{"formula": "reaction CH3OH* → CH3* + OH* on Mo(110) precovered with 1.1 PhMe per nm²", "case": "1.75 nm² surface supercell", "xc": "harmonic transition-state theory on RPBE//rev-vdW-DF2", "remark": "any barrier to entering the layer is left out", "log10 of the reaction probability per collision from the gas (300 °C, if the layer doesn't block it)": -9.2}